Calculated properties

According to LDA, RbLi2CaSe4 in I4mm, no. 107 has a theoretical E_g of 0.00 eV.

At the GGA-PBE level, LiZn3B in P6/mmm, no. 191 (pressurized to 12 GPa) shows an a-axis length of 5.006 angstrom, a unit cell dimension c of 5.602 angstrom, a crystal density of 5.843 g/cc, a mean nearest-neighbour distance of 2.267 angstrom, a distance from lithium to the closest atom in its first coordination shell of 2.788 angstrom and a longest Li bond length in the first coordination shell of 2.956 angstrom.